Computed values

Crystal; Space group; System; Method; Lowest of the three local vibrational mode energies of N (host atoms fixed) [meV]; Second-lowest of the three local vibrational mode energies of N (host atoms fixed) [meV]; ħω_max of the three N modes (fixed host) [meV]
Ti₂AlC; P6₃/mmc, #194; N bound to the Ti vacancy, N surrounded by 2 Al and 2 Ti, one Al atom transferred from the Al to the Ti sublattice; r²SCAN; 42; 51; 66